First-principles data

[r2SCAN+rVV10] unpassivated a-Al2O3 slab without adsorbates, reaction aniline → NHPh* + H* (by N-H scission), 1.11 nm² cell (remark: one patch of a glass that a learned potential made): d_TS(H–O) of the bond formed in the reaction = 1.25 Å, d_TS(N–Al) of the bond formed in the reaction = 1.93 Å, d_TS(N–H) of the bond cleaved in the reaction = 1.31 Å, lower bound on the imaginary frequency of the transition state = 1211 cm⁻¹, ZPE correction to E_TS (reference: separated reactants) = -0.08 eV
[DFT-r2SCAN] amorphous oxide with a metal composition of In:Ga:Zn = 4:1:1, O atom (bonded to 3 In and 1 Zn; to 2 In and 1 Zn without the defect; 3.87 Å from the defect) at an O vacancy holding two H (charge +2; as one H on metal and a hydroxyl; the missing O was bonded to 3 In and 1 Zn; nearest metals Zn at 1.9 Å, In at 2.1 Å, In at 2.2 Å, In at 2.4 Å and In at 3.6 Å) (remark: such values missed their lab check; a learned potential made the glass): ¹⁷O NMR quadrupolar coupling parameter C_Q = -1.67 MHz, η (EFG) = 0.49
[transition-state theory on optB88-vdW//r2SCAN+rVV10] clean (0001) surface of ruthenium, reaction hexyne → C6H9* + H* (by C-H scission; hexyne = 3-hexyne), 1.01 nm² cell, gas at 10 Pa (remark: r2SCAN+rVV10 missed its lab check on sticking probabilities; assumes that the H is carried off): log10 of the site-normalized net reaction rate in s⁻¹ at 150 °C, with competing channels neglected = 4.5, log10 of the site-normalized net reaction rate in s⁻¹ at 250 °C, with competing channels neglected = 4.4, log10 of the site-normalized net reaction rate in s⁻¹ at 350 °C, with competing channels neglected = 4.4, log10 of the site-normalized net reaction rate in s⁻¹ at 450 °C, with competing channels neglected = 4.3
[r2SCAN+rVV10] SiH3(NEt2) adsorbed on bare Mo(110), coverage 0.89 per nm², intact (remark: this method missed its lab check; at best metastable, as a reacted form is lower in r2SCAN+rVV10): E_slab+ads − E_slab − E_ads,free = -3.41 eV
[ωB97M-V/SMD//B3LYP-D4] the aqueous oxidation of the Si-C bond of Si(OH)3-CH3 (a cluster model of a low-k organosilicate) by H2O2, 3 further explicit waters, etchant at 1 mol/L, multistep oxidation (remark: this method missed its lab check; the change with temperature is unreliable; probably too high, as this functional overestimates saddles with a long O-O bond): free energy of activation ΔG_act (80 °C, max. rise from reactants or any prior minimum) = 185.3 kJ mol⁻¹, base-10 logarithm of the per-bond Eyring rate in s⁻¹ at 80 °C and an etchant concentration of 1 mol L⁻¹ = -14.5
[B2GP-PLYP-D3(BJ)//ωB97X-D3(BJ)] gaseous Rh(acac)⁻, doublet, anion of: (acetylacetonato)rhodium (remark: a ground state's spin is unsure): electronic energy of the S = 3/2 state relative to the S = 1/2 state = -0.12 eV
[PBE0-D3(BJ)/SMD//B3LYP-D4] the aqueous cleavage of the Sn-O bond of Sn(OH)3-OIn(OH)2(H2O) (a cluster model of an oxide of In, Ga, Zn or Sn, such as IGZO or ITO) by F⁻, 3 further explicit waters, etchant at 1 mol/L, a path on which the metal first binds the new group (remark: this method missed its lab check; the metal has fewer neighbors than in many solids, so may react far more easily than its film; the metal may hold too few waters; ωB97M-V's barriers on metals are below measured ones; forms with a further bridge, which can be much lower, were left out): free energy of activation ΔG_act (25 °C, max. rise from reactants or any prior minimum) = 37.4 kJ mol⁻¹, base-10 logarithm of the per-bond Eyring rate in s⁻¹ at 25 °C and an etchant concentration of 1 mol L⁻¹ = 6.2
[r2SCAN-D4//ωB97X-D3(BJ)] gaseous Y(iPr-fmd)2, name: bis(N,N'-diisopropylformamidinato)yttrium (remark: not checked against measurements; a ground state's spin is unsure; more diffuse functions might bind the anion more; the ion is at best metastable): EA_ad = -0.25 eV, anion VDE = 0.03 eV
[optB88-vdW//rev-vdW-DF2] Zn(C2H5)_ads + H_ads → Zn_ads + C2H6_ads on the (110) surface of tungsten (remark: this method puts whole depositions too far uphill): reaction energy with each species adsorbed separately = 0.04 eV
[r2SCAN+rVV10] fluorosilicate glass (SiOF) with 7 atomic percent fluorine (model composition Si36F8O68), one Xe atom, at one cell's lowest site, centred 2.98 Å from the nearest atom of the undisturbed glass, closest contact Xe to F 3.19 Å, at rest (remark: the glass is a bond-switching model): Bader topological charge of Xe = 0.05 e, maximum atomic displacement of the glass = 0.21 Å, glass strain energy = 0.06 eV
[RPBE//rev-vdW-DF2] CHCHCCHC* on Si-terminated TiSi2(021) (C49 phase, cell with a < c < b) (remark: the same calculation in rev-vdW-DF2 missed its lab check): formation energy with CH4(g) and H2(g) as reference states = 7.05 eV
[ωB97M-V//ωB97X-D3(BJ)] reaction SiI4⁺(g, rearranged) → SiI3(g) + I⁺(g) (remark: not checked against measurements): ΔE of dissociation at 0 K = 3.94 eV